DFT results

## Cu2GaAsSe4 [I-42m], (100) surface, 14.2 Å film
r2SCAN results
surface energy: 0.50 J/m²